Calculated properties

## silanol-terminated SiO2(101) in the α-cristobalite structure, αOH = 4.9 OH/nm² (single silanols only), reaction O-Cu(acac)* + N2H4 → O-Cu(NHNH2)* + Hacac (co-reactant's ligand exchange; following O-H* + Cu(acac)2 → O-Cu(acac)* + Hacac; the grafted Cu is bonded to one O of the surface), slab model with a 1.63 nm² lateral cell
r2SCAN+rVV10 results
remark: this method missed its lab check on barriers
energy barrier measured from the adsorbed state: 1.60 eV
transition-state energy relative to the separated reactants: 0.16 eV
Ea,rev (from adsorbed products): 0.06 eV
overall barrier height, largest energy difference between any state and a later, higher one, counting desorption: 1.86 eV

## a Ga vacancy near the interface of pseudomorphic Al0.5Ga0.5N on GaN(0001), 6.2 Å into the GaN from interface 1, the Ga face, (0001), of GaN against Al0.5Ga0.5N, at a site bonded to 4 N
TASK results
remark: one site in one model; the defect moves or rebonds away from this site; the same calculation in HSE06 missed its lab check
effective correlation energy U_eff at charge state +3: 0.83 eV

## amorphous InGaZnO4 with 6.9 OH/nm², band of the O-H stretch of hydrogen-bonded OH bonded to two Zn (the higher in wavenumber of 2 such; one mode per cell) at the reacting site after the step O-MoO2Cl* + H2O → O-MoO2(OH)* + HCl (earlier: MoO2Cl2 binds at O-H and loses Cl as HCl), computational cell 1.2 nm² in area
r2SCAN+rVV10 results
remark: not checked against measurements; one small patch, and a learned potential made the glass; the product may have lower forms
out-of-plane IR intensity per cell: 29 km/mol

## RuAl (Pm-3m), Al lattice sites left vacant at random, 6% of Al sites or 2.8 defects per 100 total sites, initial magnetic moments parallel
LDA on PBEsol geometries results
remark: relaxed without spin
average magnitude of the atomic magnetic moments: 0.00 Bohr magnetons
largest absolute magnetic moment on any atom: 0.01 Bohr magnetons

## clean (101)-oriented anatase-type TiO2 surface, C atom (bonded to 2 H and 2 C; one of 2 alike) of intact adsorbed BuSH, adsorbate coverage of 0.86 per nm²
r2SCAN ΔSCF on r2SCAN+rVV10 geometries results
remark: not checked against measurements
core-level C 1s binding-energy shift (relative to C bonded to 2 H and 2 C in gaseous BuSH, the lower in binding energy of 2 such): -0.46 eV
initial-state part of the C 1s shift (relative to C bonded to 2 H and 2 C in gaseous BuSH, the lower in binding energy of 2 such): 0.77 eV
final-state (screening) part of the C 1s shift (relative to C bonded to 2 H and 2 C in gaseous BuSH, the lower in binding energy of 2 such): -1.23 eV

## individual Zr atom on the (100) surface of Ni
RPBE results
remark: the adatom is metastable, as it's lower once it enters or rearranges the surface
adatom–surface-atom exchange energy: -0.473 eV

## bare W(110), reaction Et* → CH2=CH2* + H* (ligand's decomposition on a metal; following C2H6 → Et* + H), 1.13 nm² cell
rev-vdW-DF2//r2SCAN+rVV10 results
forward activation energy: 0.26 eV
reverse activation barrier Ea(rev): 0.66 eV

## Mg-Mo co-doped h-BN-like GaN (12.5% Mg, 4.17% Mo of cation sites), constrained to be planar, no applied stress, one SQS realization with cell contents Ga40Mg6Mo2N48
r2SCAN results
remark: not checked against measurements
a-axis length: 3.343 Å
cell parameter c: 4.677 Å

## TaF5* → TaF4* + F* on Al-terminated Al3Ta(110) with 17.2 Al/nm² preadsorbed, slab area 1.4 × 10⁻¹⁴ cm² per cell
harmonic transition-state theory on optB88-vdW//rev-vdW-DF2 results
remark: the same calculation in rev-vdW-DF2 missed its lab check on clean surfaces' barriers; may be too fast, as any rise to the separated fragments isn't counted
200 °C forward rate constant, log10(k/s⁻¹): 9.9
300 °C forward rate constant, log10(k/s⁻¹): 10.3
400 °C forward rate constant, log10(k/s⁻¹): 10.6
log10 of the reactive sticking probability at 300 °C: 0.0

## amorphous In-Ga-O with In:Ga = 2:1, Ga atom (bonded to 4 O; 3.17 Å from the defect) at interstitial H (charge -1; as H on metal; nearest metals Ga at 1.6 Å, In at 2.5 Å, In at 2.8 Å, In at 3.0 Å and Ga at 3.2 Å)
LAK on r2SCAN geometries results
remark: such values missed their lab check; a learned potential made the glass; usually not the lowest form at this charge
⁷¹Ga quadrupole coupling constant (C_Q): 27.0 MHz

## cleavage of Si3H8* into SiH3SiH2SiH2* + H* on a NbSi2(10-12) slab terminated by Si and pre-covered by 7.8 CH3 per nm², slab area 1.53 × 10⁻¹⁴ cm² per cell
optB88-vdW//rev-vdW-DF2 results
remark: the same calculation in rev-vdW-DF2 missed its lab check on clean surfaces' barriers; the surface itself rearranges; may include a further rebuilding of the surface; getting through the layer probably has a higher barrier; it binds differently on the clean surface
transition-state energy relative to that on the clean surface, both referenced to the gas phase: 0.75 eV

## a single Mo adatom on Cu(111) with Mo in a quarter of its top layer
PBEsol results
remark: the same calculation in r2SCAN+rVV10 missed its lab check on metal adatoms; functionals disagree on its spin; the added element's arrangement is assumed
energy change on adsorbing an isolated atom on the surface (negative if bound): -5.062 eV

## the reaction Hf(NH)I4* → HfI4* + NH* on Hf/N-terminated HfN(100)
harmonic transition-state theory on RPBE//rev-vdW-DF2 results
remark: the saddle has no imaginary mode on a rigid slab
200 °C forward rate constant, log10(k/s⁻¹): -9.8
300 °C forward rate constant, log10(k/s⁻¹): -6.0
400 °C forward rate constant, log10(k/s⁻¹): -3.3
log10 of the reverse rate constant in s⁻¹ at 300 °C, per site at unit coverages: 1.6

## Cu2Al3 (P-3m1), rearranged defect that replaces one Cu with Cl
r2SCAN results
distance of the Cl defect from the nearest ideal Cu lattice position: 1.35 Å

## (10-10) face of AlN with all outermost Al singly NH2-terminated and all outermost N singly H-terminated, reaction N-AlMeCl* + H → N-AlCl* + CH4 (ligand's removal by a hydrogen atom; following N-H* + AlMe2Cl → N-AlMeCl* + CH4; the grafted Al is bonded to one N and one NH2 of the surface), simulation box cross-sectional area: 0.93 nm2
r2SCAN+rVV10 results
TS bond length of the new H-C bond: 1.54 Å
saddle-point distance R(Al···C) of the bond broken in the reaction: 2.26 Å
imaginary wavenumber of the transition state (lower limit): 1181 cm⁻¹

## third activated complex of the reaction in which H3PO4 splits the tantalum–oxygen bond of TaO(OH)2-OTaO(OH)2 (a cluster mimicking Ta2O5) in aqueous solution, 4 further explicit waters, etchant at 1 mol/L, a path on which the metal first binds the new group; at this point: H transfer
ωB97M-V/SMD//B3LYP-D4 results
Ta–O(leaving group) Wiberg bond index: 0.63
q_IAO(central Ta): 2.01 e
IAO-derived partial atomic charge on the O being displaced: -0.84 e

## amorphous Hf2Si2O5N2 network, reaction Si-O + HBr → Si-Br + H-O of one molecule with one Si-O bond, for one representative 1.67 Å Si–O bond, attacked Si coordinated by 2 O and 2 N, leaving O by 2 Si, Si–O–Si angle 129°
PBE0-D3(BJ) on r2SCAN+rVV10 geometries results
remark: the same calculation in r2SCAN+rVV10 missed its lab check on reaction energies; a learned potential made the glass; other bonds change too; the search is unsure in glasses with a metal
ΔEr with respect to the isolated gas molecule and the empty glass host (exothermic if < 0): 1.07 eV

## Mg-substituted polar orthorhombic HfO2 with Mg on 3.12% of cation sites, having compensating vacancies on 1.56% and uncompensated vacancies on 1.56% of its O sites, no applied stress, one SQS realization with cell contents Hf31MgO62
HSE06 results
remark: not checked against measurements
mean static dielectric constant at fixed strain: 20.7
average ion-clamped dielectric constant ε∞: 4.49
static k value along the long a-axis at fixed strain: 18.1
ε22^S (static): 22.0
clamped static relative permittivity along the polar axis c: 22.0

## zircon (ZrSiO4), silicon-site phosphorus neighboring silicon-site phosphorus, charge +1, spin 1/2, about Cs symmetry, nucleus: O with 1 Si at 1.61 Å and 2 Zr at 2.19 to 2.21 Å, 2.21 Å from the atom with the most spin, mean of 2 alike
HSE06 results
remark: this charge is never the stable one; the sign means little, as η is near 1
¹⁷O quadrupole coupling constant: 2.92 MHz
asymmetry of the EFG tensor: 0.96

## A-La2O3, lanthanum-site tin, charge -2, spin 1/2, about C1 symmetry, nucleus: O with 5 La at 2.40 to 2.83 Å, 3.41 Å from the atom with the most spin
r2SCAN on HSE06 geometries results
remark: this charge is never the stable one; in a test radical the isotropic part was over 25% off the all-electron value
isotropic part of the ¹⁷O hyperfine tensor: -8.95 MHz
¹⁷O anisotropic hfi parameter (A∥ − a)/2: -2.33 MHz

## HfZrO4 (Pc), hafnium-site tungsten neighboring hafnium-site magnesium, polar orthorhombic polymorph, (001) planes occupied alternately by hafnium and zirconium, defect with net charge +1, electron spin 1/2 and symmetry close to C1
PBEsol on HSE06 geometries results
total hafnium spin population: -0.01 electrons
total magnesium spin population: 0.00 electrons
total oxygen spin population: 1.03 electrons
total tungsten spin population: 0.00 electrons
total zirconium spin population: -0.02 electrons

## single Fe adatom at a type-A step edge (square microfacet) of Hf(0001)
transition-state theory on RPBE with PBEsol's prefactor results
remark: the same calculation in r2SCAN+rVV10 missed its lab check on barriers; the program warned about an electronic state; functionals disagree on its spin; the slab's magnetism may be an artefact; only a scale, as the barrier is under 3 kT
k_terrace per path for hopping (T = 400 °C): 4.4e+11 s⁻¹

## otherwise H-covered diamond(110), reaction CH3* → CH2* + H* (decomposition of an adsorbed fragment; the group's H moves to a surface C atom that is bonded to its site) at two bonded surface atoms (C-CH3 and bare C), 1.07 nm² cell
HSE06-D3(BJ)//r2SCAN+rVV10 with a CCSD(T) cluster correction results
remark: not checked against measurements
reaction energy (E_products − E_reactants): -0.10 eV

## aqueous conversion of [Hf(C2H4NO2)(OH)2(H2O)3]⁺ (pentagonal bipyramidal, singlet, ligand bound by 1 amine N and 1 carboxyl O) to [Hf(C2H5NO2)(OH)3(H2O)2]⁺ (octahedral, singlet, ligand bound by 1 carboxyl O, protonated at amine N), balanced by liquid water; ligand, in any protonation state: glycinate
ωB97M-V/SMD//B3LYP-D4 with no outer waters results
remark: not checked against measurements
standard-state Gibbs free energy change (25 °C): 4.3 kJ mol⁻¹